r2SCAN+rVV10 run on non-polar orthorhombic (Pbcn) HfO2 with Al on 6.25% of the cation sites and compensating vacancies on 1.56% of the O sites, clamped to the polar phase's (001) plane at -3% biaxial strain, in its own lowest orientation, one quasi-random Hf30Al2O63 cell (remark: not checked against measurements) finished: shortest edge of the pseudocubic cell = 4.848 Å, middle edge of the pseudocubic cell = 5.066 Å, longest edge of the pseudocubic cell = 5.736 Å
r2SCAN run on antipolar orthorhombic (Pbca) ZrO2 with La on 6.25% of the cation sites, Gd on 6.25% of the cation sites and compensating vacancies on 3.12% of the O sites, stress-free, one quasi-random Zr28La2Gd2O62 cell (remark: not checked against measurements; the polar phase is strongly distorted) finished: energy relative to the polar Pca21 phase = 1.9 meV per formula unit